Calculated properties

We ran LAK on r²SCAN geometries on an H atom (neighbours In at 1.86 Å (which has 5 O), In at 2.13 Å (5 O); nearest O at 2.65 and 2.73 Å) at an O vacancy holding two H (charge 0; as two H on metals; the missing O was bonded to 4 In; nearest metals In at 2.1 Å, In at 2.2 Å, In at 2.6 Å, In at 2.6 Å and In at 3.5 Å) in amorphous In-Ga oxide (In:Ga = 2:1) (remark: such values missed their lab check, which had only other elements; a learned potential made the glass) and found that its ²H QCC (C_Q) is 0.037 MHz and its η (EFG) is 0.62.